r2SCAN+rVV10 run on (B, Gd)-codoped w-AlN with B on 12.5% and Gd on 12.5% of cation sites, relaxed lattice parameters and positions (zero stress), one Al36B6Gd6N48 SQS, no configurational averaging (remark: not checked against measurements) finished: a-axis lattice constant = 3.166 Å, c-axis lattice constant = 5.016 Å
ωB97X-D3(BJ) run on the reactant complex of the gas-phase ligand exchange IrF6 + Zn(C2H5)2 → Ir(C2H5)F5 + Zn(C2H5)F, quartet finished: interatomic distance R(Ir-F) for the bond cleaved during the reaction = 1.97 Å, Ir-F Mayer bond order (bond broken by the reaction) = 0.51, interatomic distance R(Zn-C) for the bond cleaved during the reaction = 2.29 Å, Zn-C Mayer bond order (bond broken by the reaction) = 0.41, d(Ir–C) for the bond formed by the reaction = 4.09 Å, Mayer bond order (MBO) of the Ir–C bond created during the reaction = 0.00
r2SCAN-D4//ωB97X-D3(BJ) run on gas-phase dissociative electron attachment e⁻ + Ru(cod)(CO)2 → Ru(cod)(CO)⁻ + CO, cod: 1,5-cyclooctadiene (remark: not checked against measurements) finished: thermochemical onset at 0 K = 1.07 eV
r2SCAN+rVV10 run on amorphous Al2O3 with 7.2 OH per nm², MoCl5 adsorbed on a full inhibitor layer of butylphosphonic acid (bound by BuPO3H2 + OH* → PC4H10O3* + H2O; 5.4 per nm²), 1.11 nm² cell (remark: not checked against measurements; one patch of a glass that a learned potential made; the reference layer relaxed to a lower form; the slab has a lower form) finished: energy of molecular adsorption, with negative values meaning bound = -0.52 eV
r2SCAN run on zinc blende Al0.67Sc0.33N co-doped with 8.33% Mg and 8.33% Ti on the cation sites, relaxed lattice parameters and positions (zero stress), one Al24Sc16Ti4Mg4N48 SQS, no configurational averaging (remark: not checked against measurements) finished: a-axis lattice constant = 4.584 Å
B2GP-PLYP-D3(BJ)//ωB97X-D3(BJ) run on gas-phase negative ion formation via e⁻ + ZnFCl → ZnCl⁻ + F (remark: not checked against measurements) finished: thermochemical onset at 0 K = 3.02 eV
r2SCAN ΔSCF on r2SCAN+rVV10 geometries run on clean (110) surface of tungsten, C atom (bonded to H, 2 C and Ru; C-C 1.42 to 1.47 Å, C-Ru 2.17 Å) of intact adsorbed Ru(EtCp)2, adsorbed at an areal density of 0.88/nm² (remark: its lab check passed, but had no case like this; partly dissociated, with a bond stretched by over 18%) finished: C 1s core-level binding energy relative to EF (calibrated against one experimental peak) = 284.21 eV
rev-vdW-DF2//r2SCAN+rVV10 run on Cl-terminated Si(111) surface, one Cl atop each top Si atom, after F substitution of 0.9 Cl nm⁻², periodic surface cell, 1.15 nm² in area (remark: r2SCAN+rVV10 missed its lab check on level shifts) finished: ΔV_vac relative to the unmodified surface, referenced to the bulk-like potential in the slab interior = 0.07 eV
LAK on r2SCAN geometries run on a-Ga2O3, O atom (neighbours Ga at 1.82 Å (which has 4 O), Ga at 1.91 Å (4 O), Ga at 2.05 Å (5 O); 1.87 Å from the defect) at an O vacancy (charge +1; the missing O was bonded to 3 Ga; nearest metals Ga at 1.7 Å, Ga at 2.0 Å, Ga at 2.3 Å, Ga at 3.3 Å and Ga at 3.3 Å) (remark: not checked against measurements; a learned potential made the glass; this form is never the stable one in HSE06) finished: Fermi contact coupling A_iso of ¹⁷O = -59.8 MHz, principal ¹⁷O hyperfine coupling constant of smallest magnitude = -48.3 MHz, intermediate-magnitude principal component of the oxygen-17 hyperfine interaction = -48.7 MHz, principal ¹⁷O HFCC (largest in magnitude) = -82.3 MHz
harmonic transition-state theory on optB88-vdW//rev-vdW-DF2 run on decomposition of surface-bound CHCO to surface-bound CHC and oxygen adatom on Mo(110) (remark: the same calculation in rev-vdW-DF2 missed its lab check on barriers) finished: 200 °C forward rate constant, log10(k/s⁻¹) = 5.7, 300 °C forward rate constant, log10(k/s⁻¹) = 7.0, 400 °C forward rate constant, log10(k/s⁻¹) = 7.9, log10 of the reverse rate coefficient in s⁻¹ per surface site at 300 °C, for unit coverages of the reacting species = -10.3
r2SCAN on r2SCAN+rVV10 geometries run on gaseous pentaethoxotantalum (Ta(OEt)5), C atom (bonded to 3 H and C; one of 5 alike), isolated-molecule calculation finished: Bader effective charge of carbon in the ground state = 0.00 e, Bader atomic charge q(C) in the core-hole final state, hole charge counted = -1.11 e, max–min spread in initial-state C 1s chemical shifts among like atoms = 0.16 eV
scalar-relativistic ωB97M-V run on He + Pd system (two neutral atoms in free space), state: lowest found, energy reference: free atoms (remark: not checked against measurements) finished: interaction energy at a separation of 0.3 Å = 812.4 eV, interaction energy at a separation of 0.35 Å = 562.9 eV, interaction energy at a separation of 0.4 Å = 395.5 eV, interaction energy at a separation of 0.45 Å = 282.2 eV, interaction energy at a separation of 0.5 Å = 204.7 eV, interaction energy at a separation of 0.6 Å = 113.0 eV
LAK + Landauer transport run on (307)[010] symmetric tilt GB in C11b-structure WSi2 (remark: the same calculation in r2SCAN missed its lab check on pure metals' clean boundaries; sensitive to the cell, as the crystal has few channels) finished: RA product = 8.14 fΩ m², mean electron reflectance = 54.8 %, Landauer conductance per unit area = 0.06724 ×10¹⁵ S/m²
PBE0-D3(BJ)//ωB97X-D3(BJ) run on intermediate of the gas-phase oxygen transfer Co(CO)3 + N2O → CoO(CO)3 + N2, doublet, with both the old and the new bonds (remark: not checked against measurements; spin-contaminated) finished: ΔH_298 with respect to the isolated reactants = 56.1 kJ mol⁻¹
r2SCAN-D4//PBE0-D3(BJ) run on the gas-phase reaction ReCp(CO)2(N2) → ReCp(CO)2 + N2 (remark: not checked against measurements) finished: bond strength as the dissociation enthalpy at T = 298 K = 172.6 kJ mol⁻¹
r2SCAN + T-matrix and Boltzmann transport run on 4H-carborundum, Ru atom occupying a Si lattice site, 4H, Si(h) site, neutral defects at 1×10²⁰ cm⁻³, directionally averaged (remark: this method missed its lab check) finished: lattice thermal conductivity at 300 K with defect scattering from the mass difference only = 184 W m-1 K-1, lattice thermal conductivity κL at 300 K including only the force-constant perturbation of the defect = 298 W m-1 K-1
r2SCAN run on O vacancy with added F near the amorphous SiO2/amorphous InGaZnO4 interface, 2.2 Å deep in a-InGaZnO4, measured from interface 1 (remark: one site in one model; a lower structure may be missing; not checked against measurements) finished: energy released on binding a free F atom, with the Fermi level at the valence-band maximum of amorphous InGaZnO4 = 4.10 eV, binding energy of F relative to a free F atom (positive if bound), Fermi level at midgap of amorphous InGaZnO4 = 4.85 eV, binding energy with respect to atomic F (positive = exothermic binding) at EF = EC of amorphous InGaZnO4 = 5.61 eV
harmonic transition-state theory on r2SCAN+rVV10//rev-vdW-DF2 run on loss of the CH2C(CH)CH2 ligand from Ru(CH2C(CH)CH2)* to the Ru(10-15) surface, leaving Ru* (remark: the same calculation in rev-vdW-DF2 missed its lab check on barriers; the barrier may be too low, as DFT didn't follow the whole path) finished: 200 °C forward rate constant, log10(k/s⁻¹) = 7.2, 300 °C forward rate constant, log10(k/s⁻¹) = 8.2, 400 °C forward rate constant, log10(k/s⁻¹) = 8.9, log10 of the reverse rate coefficient in s⁻¹ per surface site at 300 °C, for unit coverages of the reacting species = 5.7
r2SCAN+rVV10 run on amorphous InGaZnO4 with 6.9 OH groups/nm², surface O atom (bonded to H and 2 Zn, and to Al of the adsorbate; donating an H bond to O; 1.3 Å below the adsorbate-free surface's top heavy atom) beside reacted AlEt3 (split into C4H10Al (on O) and C2H5 (on Ga)), adsorbed at an areal density of 0.86/nm² (remark: one small patch, and a learned potential made the glass; the surface is metastable, as it has a lower form; other products may be lower) finished: O-H bond distance = 1.00 Å, distance from O to its nearest bonded Zn neighbour = 2.07 Å, longest O–Zn bond length = 2.11 Å, r(O_surf–Al_ads) = 1.83 Å, H-to-acceptor separation in the H bond donated to oxygen = 1.61 Å
ωB97M(2)//PBE0-D3(BJ) run on the gas-phase reaction ZrCl3(NHEt) → ZrCl3(NH2) + C2H4 (remark: not checked against measurements) finished: HTS − H_reactants at 298 K, single step = 307.6 kJ mol⁻¹
r2SCAN ΔSCF on r2SCAN+rVV10 geometries run on pristine TiN (100) facet, O atom (bonded to C; O-C 1.15 Å) of intact adsorbed W(CO)6, adsorbed at an areal density of 0.86/nm² (remark: its lab check passed, but had no case like this; a charge-transfer final state, so the main line may lie higher) finished: O 1s core-level binding energy relative to EF (calibrated against one experimental peak) = 533.12 eV
RPBE run on a 5-atom Ru cluster on bare RuAl(110), lowest form found, unreacted with the surface (remark: the same calculation in r2SCAN+rVV10 missed its lab check) finished: per-atom dissociation energy of the supported cluster into isolated adatoms = 0.46 eV, binding energy of one atom to the rest of the adsorbed cluster, relative to an isolated adatom (positive if bound) = 0.44 eV, ΔE per atom relative to bulk metal = 0.96 eV, Eb = (E_slab + n E_atom − E_cluster/slab)/n = 5.02 eV, energy cost of dividing into two surface-bound clusters with 3 and 2 atoms = 1.03 eV
r2SCAN with HSE06 band edges run on sinoite (disilicon dinitride oxide), F interstitial defect, best-case growth conditions for incorporation, μ_F = -3.84 eV with the elemental standard state as zero (remark: a lower state may be missing; not checked against measurements) finished: E_form at the VBM (q = +1) = 3.02 eV, E_form at the VBM (q = 0) = 3.88 eV, E_form at the VBM (q = -1) = 5.15 eV, defect formation energy at mid-gap = 1.84 eV
HSE06 run on 2H-WS2 (P63/mmc), interstitial Al, with the pure elements as reservoirs (remark: a lower state may be missing; not checked against measurements) finished: defect formation energy at mid-gap = 2.34 eV, q minimizing the formation energy E_f(q) at EF = Eg/2 above the VBM = 1 e, E_form at the VBM (q = +3) = 1.16 eV, E_form at the VBM (q = +2) = 1.18 eV, E_form at the VBM (q = +1) = 1.55 eV
r2SCAN run on amorphous InGaZnO_x (In/Ga/Zn molar ratio 3/1/1), 98 O atoms, defect-free, melt-quenched sample 2 (remark: not checked against measurements; a learned potential made the glass) finished: average initial-state O 1s binding energy shift of the 9 atoms bonded to 3 In and 1 Zn, relative to the average over all O atoms = -0.11 eV, O 1s XPS binding energy shift from the all-O average (initial-state approximation, mean of the 14 sites coordinated to 4 In) = -0.01 eV, average initial-state O 1s binding energy shift of the 3 atoms bonded to 1 In and 2 Ga, relative to the average over all O atoms = 0.01 eV, average initial-state O 1s binding energy shift of the 3 atoms coordinated by 1 In, 1 Ga and 1 Zn relative to the overall O average = -0.10 eV, average initial-state O 1s binding energy shift of the 5 atoms coordinated by 1 In, 1 Ga and 2 Zn relative to the overall O average = 0.17 eV
r2SCAN run on C1 (CaF2-type) CoSi2 with P substituted on Co sites at the Σ11 (113)[1-10] symmetric tilt grain boundary, one segregated atom for every 0.94 nm² of boundary (remark: not checked against measurements; the solute relaxes over 1 Å off that site) finished: E_seg,min (from a substitutional site in bulk CoSi2, negative if bound) = -0.30 eV
r2SCAN+rVV10 run on slab model of the monoclinic ZrO2 (-111) surface (P21/c, free-standing, 5 cation layers), 44 Å² surface cell, 3 NH3 added to each of the top and bottom faces (remark: not checked against measurements) finished: surface energy γ (mean of both faces, relative to the crystal and free NH3 at 0 K) = 0.3 J/m2, relative energy (references: bulk monoclinic P21/c and free NH3, 0 K) = 76.6 meV per cation, average adsorption energy E_ads per NH3 molecule, referenced to the clean slab (negative if favourable) = -1.003 eV
PBEsol run on cubic AlMo3 (Pm-3n), Ti atom occupying a Mo lattice site (remark: not checked against measurements) finished: formation energy relative to the most stable Ti site in the extreme Mo-rich limit, where a native defect has zero formation energy = 0.64 eV, formation energy relative to the most stable Ti site in the extreme Al-rich limit, where a native defect has zero formation energy = 0.00 eV, formation energy above that of the most favorable Ti site, for chemical potentials at the middle of their allowed range = 0.00 eV
ωB97M-V//ωB97X-D3(BJ) run on gas-phase dissociation Se(NMe2)2⁺ → Se(NMe2)⁺ + NMe2 (remark: not checked against measurements) finished: 0 K dissociation energy = 2.27 eV
HSE06 on r2SCAN+rVV10 geometries run on P21/c ZrO2 with 6.25% of the cations replaced by Mg, charge-balanced by O vacancies at 3.12% site concentration, relaxed lattice parameters and positions (zero stress), one Zr30Mg2O62 SQS, no configurational averaging (remark: not checked against measurements) finished: energy difference from the polar Pca2_1 phase, E − E(Pca2_1) = -65.6 meV per formula unit
scalar-relativistic LDA run on Cu + Re system (two neutral atoms in free space), b = 0 trajectory on the lowest electronic state found, as a function of relative translational energy (remark: not checked against measurements) finished: closest-approach distance at 300 eV = 0.861 Å, closest-approach distance at 1000 eV = 0.651 Å, closest-approach distance at 3000 eV = 0.4774 Å
rev-vdW-DF2 run on CH3N(CH)CH3* → N(CH3)2* + CH* on Al-terminated Al3Ti(110) finished: C–N distance in the transition state, breaking bond = 2.10 Å, imaginary frequency of the transition state (magnitude, rigid slab) = 339 cm-1, total net Bader charge of the adsorbed species in the TS geometry = -1.85 e, ΔZPE‡ (forward) = -0.09 eV